Calculated properties

formula, symmetry, experiment, functional, remark, formation enthalpy [eV atom⁻¹]
NbW2TiO8, "Imm2, no. 44", -, r2SCAN, -, -2.53
Ba2SeH2, "P-3m1, no. 164", -, LDA, doubtful: it includes the strain energy of another functional's geometry, -1.16
hexagonal C40 titanium disilicide, -, TiSi2 (Fddd): formation enthalpy = -42.9 kcal/mol (298 K), vdW-DF2, doubtful: it includes the strain energy of another functional's geometry, -0.13
RuTiSi, "Pnma, no. 62", -, r²SCAN+SOC, -, -0.88